Computed values

DFT (PBE) run on W2Ge3 (I4/mmm), neutral Ge vacancy (14-fold site), germanium-rich, 25 atoms/cell (remark: doubtful: it includes the strain energy of another functional's geometry) finished: ΔEf = 1.21 eV